Task: estimate the DFT (r2SCAN) result for Mn6RhPt [#123].
Answer: chroma C* 4, lightness L* 82, redness a* -1, yellowness b* 4, least plasma energy over polarisations 3.01 eV and ratio of the second-greatest to the greatest of the three principal plasma energies 0.69